- SiSb2S4 [R-3m]: LDA calculated lowest direct band-gap energy E_dir 0.368 eV
- HfAuGa [F4̄3m]: HSE06 calculated lowest direct band-gap energy E_dir 1.307 eV
- tetragonal PbTiO₃ [P4mm]: AK13 calculated lowest direct band-gap energy E_dir 2.972 eV
- Be₆S₅O [P31m]: PBEsol calculated lowest direct band-gap energy E_dir 3.530 eV